| Formula | Space group | Case | Theory | Remark | Result |
|---|---|---|---|---|---|
| indium gallium zinc oxide | R3m, no. 160 | lead substituting for gallium, μi = μi(pure element) for every species | HSE06 hybrid DFT | a lower state may be missing; not checked against measurements | formation energy with Fermi level in mid gap 3.46 eV; most stable charge with Fermi level in mid gap 1 e; formation energy with Fermi level at valence band top (charge +1) 1.95 eV; formation energy with Fermi level at valence band top (charge 0) 4.54 eV; formation energy with Fermi level at valence band top (charge -1) 7.27 eV |
| amorphous SiO2 surface with an OH density of 4.1 nm⁻² | - | etch step (*O)3Si(OH) + H2O(g) → (*O)2Si(OH)2 + *OH (H2O breaking the Si-O back bond), initial Si site coordination: 4 O at 1.60/1.63/1.64/1.64 Å, A_cell = 1.45 nm² | HSE06-D3(BJ)//r2SCAN+rVV10 | not checked against measurements; one patch of a glass that a learned potential made; one site of one small amorphous model; the surface is metastable, as it has a lower form | adsorption energy before reaction (negative if bound) -0.59 eV; reaction energy (from the separated reactants to the product) -0.84 eV; reaction energy (from the separated reactants to the product, at the best site found) -1.13 eV |